Q: What does r2SCAN give for La3Co4Ni2 (C2/m)?
A: The elastic constant (C44) is 28.7 GPa, the elastic constant (C55) is 41.4 GPa, the elastic constant (C66) is 28.0 GPa, the elastic constant (C15) is -3.0 GPa, the elastic constant (C25) is -11.9 GPa and the elastic constant (C35) is -8.9 GPa.

Q: What does r2SCAN give for Pt7Zn12 (Pbam)?
A: The elastic constant (C44) is 59.8 GPa, the elastic constant (C55) is 64.1 GPa and the elastic constant (C66) is 32.5 GPa.

Task: estimate the r2SCAN result for Tb2HfS5 (Pnma).
Answer: elastic constant (C44) 56.6 GPa, elastic constant (C55) 51.9 GPa and elastic constant (C66) 53.1 GPa

Q: What does r2SCAN give for YMg3Rh4 (P4/mmm)?
A: The elastic constant (C11) is 202 GPa, the elastic constant (C12) is 74.5 GPa, the elastic constant (C13) is 88.6 GPa, the elastic constant (C33) is 196 GPa, the elastic constant (C44) is 62.8 GPa and the elastic constant (C66) is 53.8 GPa.

Q: What does r2SCAN give for Ba2(BO3)Br (P-3m1)?
A: The elastic constant (C11) is 103 GPa, the elastic constant (C12) is 46.2 GPa, the elastic constant (C13) is 24.3 GPa, the elastic constant (C33) is 60.4 GPa, the elastic constant (C44) is 15.0 GPa and the elastic constant (C14) is 1.0 GPa.

Task: estimate the r2SCAN result for Mg5Rh4Pt (P4/mmm).
Answer: elastic constant (C11) 191 GPa, elastic constant (C12) 100 GPa, elastic constant (C13) 98.0 GPa, elastic constant (C33) 197 GPa, elastic constant (C44) 81.6 GPa and elastic constant (C66) 81.0 GPa

Q: What does r2SCAN give for Zn3(BO3)2 (C2/c)?
A: The elastic constant (C44) is 44.0 GPa, the elastic constant (C55) is 28.0 GPa, the elastic constant (C66) is 20.6 GPa, the elastic constant (C15) is 2.8 GPa, the elastic constant (C25) is 8.8 GPa and the elastic constant (C35) is 44.4 GPa.

Task: estimate the r2SCAN result for CuRuF6 (P-1).
Answer: elastic constant (C45) -1.2 GPa, elastic constant (C46) 4.4 GPa and elastic constant (C56) -21.5 GPa

Task: estimate the r2SCAN+rVV10 result for C13H13N3O4 (Pc).
Answer: elastic constant (C11) 41.5 GPa, elastic constant (C12) 15.5 GPa, elastic constant (C13) 10.0 GPa, elastic constant (C22) 16.0 GPa, elastic constant (C23) 9.3 GPa and elastic constant (C33) 33.1 GPa

Q: What does r2SCAN give for Ir2Ga (C2/m)?
A: The elastic constant (C44) is 133 GPa, the elastic constant (C55) is 85.6 GPa, the elastic constant (C66) is 118 GPa, the elastic constant (C15) is -7.0 GPa, the elastic constant (C25) is -18.7 GPa and the elastic constant (C35) is 14.8 GPa.

Task: estimate the r2SCAN result for LaCo2Ga9 (P6/mmm).
Answer: elastic constant (C11) 154 GPa, elastic constant (C12) 99.9 GPa, elastic constant (C13) 55.1 GPa, elastic constant (C33) 153 GPa and elastic constant (C44) 53.0 GPa

Q: What does r2SCAN give for LaYCuSi3 (Fmmm)?
A: The elastic constant (C11) is 222 GPa, the elastic constant (C12) is 53.1 GPa, the elastic constant (C13) is 59.6 GPa, the elastic constant (C22) is 149 GPa, the elastic constant (C23) is 49.0 GPa and the elastic constant (C33) is 220 GPa.